Simulation summary

ZnSe (110) [F4̄3m] grown on CuBr (110) [F4̄3m]
functional: r²SCAN+rVV10 with HSE06 band edges
remark: not checked against measurements
valence band offset Ev(ZnSe) − Ev(CuBr): -0.38 eV
conduction band offset Ec(ZnSe) − Ec(CuBr): -0.23 eV

P-31m CaSb2O6(10-11) on P-3m1 SnSe2(0001)
functional: r²SCAN+rVV10 with HSE06 band edges
valence band offset Ev(CaSb₂O₆) − Ev(SnSe₂): -1.92 eV
conduction band offset Ec(CaSb₂O₆) − Ec(SnSe₂): 1.61 eV